compound  system  functional  result
gaseous SeHCl  name: chlorohydridoselenium  ωB97M-V without VV10//ωB97X-D3(BJ)  dipole moment 1.45 D
gaseous c-C3F6O  name: hexafluoropropylene oxide  ωB97M-V without VV10//ωB97X-D3(BJ)  dipole moment 0.43 D; average static electronic dipole polarizability 6.66 Å^3
gaseous LaCl2(SMe)  name: dichloro(methanethiolato)lanthanum  ωB97M-V without VV10//ωB97X-D3(BJ)  dipole moment 2.09 D
gaseous Ir(acac)(chd)  name: (acetylacetonato)(1,3-cyclohexadiene)iridium  ωB97M-V without VV10//ωB97X-D3(BJ)  dipole moment 1.58 D
gaseous CH3CH(OH)CH2NCH2  -  PBE0-D3(BJ)  electric dipole moment 2.94 D; highest occupied molecular orbital energy -7.59 eV; calculated frontier orbital energy gap 6.80 eV; zero-point correction 342.9 kJ mol⁻¹; standard-state entropy at 298 K 346 J/(mol K)
neutral Al atom interacting with a neutral Sr atom in vacuum  lowest electronic state located, positive if the negative end points away from Sr  scalar-relativistic r2SCAN  dipole moment at R = 0.2 Å -0.95 D; dipole moment at R = 0.25 Å 2.02 D; dipole moment at R = 0.3 Å 1.18 D; dipole moment at R = 0.35 Å 1.54 D; dipole moment at R = 0.4 Å 2.73 D; dipole moment at R = 0.45 Å 2.89 D
neutral Ar atom interacting with a neutral Rb atom in vacuum  lowest electronic state located, positive if the negative end points away from Rb  scalar-relativistic r2SCAN  dipole moment at R = 1.1 Å 0.47 D; dipole moment at R = 1.2 Å 0.58 D; dipole moment at R = 1.3 Å -0.35 D; dipole moment at R = 1.4 Å -0.44 D; dipole moment at R = 1.5 Å -0.31 D; dipole moment at R = 1.6 Å -0.02 D
gaseous CHF2  name: difluoromethyl radical  ωB97M-V without VV10//ωB97X-D3(BJ)  dipole moment 1.37 D